First-principles data

According to DFT-PBE, the titanium molybdenum nitride TiMoN2 in Pmma has a near-Fermi-level density of states (DOS, window half-width ≈ 0.4 eV) of 0.379 states/eV per atom and an energy relative to the Cc ordering of 2.959 meV/atom.

According to DFT-PBE, the lithium gold antimonide LiAuSb in P4/nmm has a near-Fermi-level density of states (DOS, window half-width ≈ 0.4 eV) of 0.439 states/eV per atom.

At the DFT-PBEsol level, the zinc nickel oxide ZnNi2O4 in Imma shows a near-Fermi-level density of states (DOS, window half-width ≈ 0.4 eV) of 0.566 states/eV per atom, a DOS spin polarization near E_F of 16.26 % and a max. atomic spin moment m_s of 0.977 Bohr magnetons.

According to DFT-PBE, Ni8As6BiSb in Fmm2 has a near-Fermi-level density of states (DOS, window half-width ≈ 0.4 eV) of 0.608 states/eV per atom.